DFT results

Q: What does rVV10 give for C16H11ClO in P1, No. 1 ((001) biaxial strain, ε = +0.5%)?
A: The hole conductivity effective mass (directional harmonic mean) is 2.622 m_0, the strain energy per atom is 0.041 meV/atom and the mean biaxial stress (tension positive) is 0.094 GPa.

Q: What does r2SCAN give for CsAlTe2 in C2/c, No. 15?
A: The hole conductivity effective mass (directional harmonic mean) is 0.976 m_0, the isotropic shear modulus μ (Hill approximation) is 5.76 GPa, the E_VRH is 14.80 GPa, the Poisson's ratio νH in the Hill approximation is 0.285 and the vL (polycrystal) is 2.164 km/s.

Task: estimate the WC result for Na2PtS2 in Immm, No. 71.
Answer: hole conductivity effective mass (directional harmonic mean) 1.115 m_0

Q: What does PBEsol give for Cu4InGaAl2S8 in Amm2, No. 38 (uniaxial strain ∥ [100]: +1%)?
A: The hole conductivity effective mass (directional harmonic mean) is 0.424 m_0, the strain energy per atom is 0.517 meV/atom and the σ (uniaxial, tension positive) is 0.959 GPa.

Task: estimate the EV93 result for Na2H4InO4Cl in P4/nmm, No. 129 (remark: doubtful).
Answer: hole conductivity effective mass (directional harmonic mean) 6.267 m_0

Task: estimate the SCAN+rVV10 result for XeC2O4F2 in C2/m, No. 12 (under 3 GPa) (remark: doubtful).
Answer: hole conductivity effective mass (directional harmonic mean) 3.076 m_0

Task: estimate the HSE06 result for In2TiBr2I4 in C2/m, No. 12 (at the lattice parameters of In2ZrBr2I4) (remark: doubtful).
Answer: hole conductivity effective mass (directional harmonic mean) 0.835 m_0

Task: estimate the PBEsol result for K2HgSiTe4 in I-42m, No. 121 (uniaxial strain ∥ [001]: +0.75%) (remark: doubtful).
Answer: hole conductivity effective mass (directional harmonic mean) 0.688 m_0

Task: estimate the LDA result for Mo2Se3Te in R3m.
Answer: hole conductivity effective mass (directional harmonic mean) 1.170 m_0

Q: What does PBEsol+SOC give for MgK2SiTeSe3 in Cm, No. 8 (at the lattice parameters of MgTl2SiTeSe3) (remark: doubtful)?
A: The hole conductivity effective mass (directional harmonic mean) is 0.608 m_0.

Q: What does TASK give for InAl4PSb4 in I-4, No. 82?
A: The hole conductivity effective mass (directional harmonic mean) is 0.271 m_0.

Experimentally, CuGaSe2 (I-42d) has a hole mass of 1.2 m_e.
Task: estimate the PBEsol result for CuGaSe2 in P4_2/m, No. 84.
Answer: hole conductivity effective mass (directional harmonic mean) 0.816 m_0 and median optical transition energy 5.034 eV

Task: estimate the HSE06+D3(BJ) result for C7H7ClO4 in P-1 (remark: doubtful).
Answer: hole conductivity effective mass (directional harmonic mean) 4.454 m_0

Task: estimate the r2SCAN result for AgZnGaS3 in Cm, No. 8 ((001) biaxial strain, ε = -2%).
Answer: hole conductivity effective mass (directional harmonic mean) 1.036 m_0, strain energy per atom 5.416 meV/atom and mean biaxial stress (tension positive) -2.045 GPa

Q: What does PBEsol give for Sc2NbVO8 in I-4m2?
A: The hole conductivity effective mass (directional harmonic mean) is 3.168 m_0.

Task: estimate the r2SCAN result for CsIBr6 in P-1, No. 2.
Answer: hole conductivity effective mass (directional harmonic mean) 1.260 m_0

Q: What does r2SCAN give for AgTaO3 in Pm-3m, No. 221?
A: The hole conductivity effective mass (directional harmonic mean) is 1.610 m_0, the isotropic shear modulus μ (Hill approximation) is 102.0 GPa, the E_VRH is 266.0 GPa, the second-order elastic constant C11 is 463.5 GPa and the second-order elastic constant C12 is 108.1 GPa.

Q: What does r2SCAN give for Cs2ScI5 in P4/mmm (-1.5% uniaxial strain along [001]) (remark: doubtful)?
A: The hole conductivity effective mass (directional harmonic mean) is 0.927 m_0.

Task: estimate the r2SCAN+D4 result for C8H8N2O2 in C2/c, No. 15 (under 4.5 GPa) (remark: doubtful).
Answer: hole conductivity effective mass (directional harmonic mean) 2.208 m_0

Task: estimate the GLLB-SC result for InGaSSe in Pmn2_1, No. 31.
Answer: hole conductivity effective mass (directional harmonic mean) 0.797 m_0

Q: What does mBJ give for ilmenite-type ZnSnO3 in R-3 (-1% uniaxial strain along [0001]) (remark: doubtful)?
A: The hole conductivity effective mass (directional harmonic mean) is 2.886 m_0.

Q: What does r2SCAN give for Cu2HgTiS4 in I-42m, No. 121 (+2.25% [100] uniaxial strain, lateral dimensions fixed) (remark: doubtful)?
A: The hole conductivity effective mass (directional harmonic mean) is 1.094 m_0.

Task: estimate the HLE16 result for K3Ba6SbP2O3 in C2/m, No. 12.
Answer: hole conductivity effective mass (directional harmonic mean) 0.528 m_0

Q: What does r2SCAN give for LuCuO3 in Pbcm, No. 57?
A: The hole conductivity effective mass (directional harmonic mean) is 1.142 m_0 and the median optical transition energy is 2.830 eV.

Task: estimate the SOGGA result for Lu3In3Se2S4 in P1, No. 1.
Answer: hole conductivity effective mass (directional harmonic mean) 0.327 m_0

Task: estimate the r2SCAN+D3(BJ) result for N in Immm, No. 71 (under 6 GPa) (remark: doubtful).
Answer: hole conductivity effective mass (directional harmonic mean) 2.979 m_0

Task: estimate the r2SCAN result for Hf2NbVO8F2 in Cm (at 4 GPa) (remark: doubtful).
Answer: hole conductivity effective mass (directional harmonic mean) 6.060 m_0

Task: estimate the PBEsol result for CuBC4N4 in P-43m, No. 215 (remark: doubtful).
Answer: hole conductivity effective mass (directional harmonic mean) 3.618 m_0

Q: What does r2SCAN give for CsInSe in P4/nmm, No. 129 (remark: doubtful)?
A: The hole conductivity effective mass (directional harmonic mean) is 1.355 m_0.

Task: estimate the r2SCAN result for PbMgS2 in P3m1, No. 156 (under 4 GPa).
Answer: hole conductivity effective mass (directional harmonic mean) 0.586 m_0

Q: What does r2SCAN+rVV10 give for Lu2S3 in R-3m, No. 166 ((0001) biaxial strain, ε = -1%)?
A: The hole conductivity effective mass (directional harmonic mean) is 0.783 m_0.

Q: What does PBEsol give for LaYTa2O8 in C2, No. 5 ((001) biaxial strain, ε = +1%)?
A: The hole conductivity effective mass (directional harmonic mean) is 2.004 m_0, the strain energy per atom is 1.546 meV/atom and the mean biaxial stress (tension positive) is 2.137 GPa.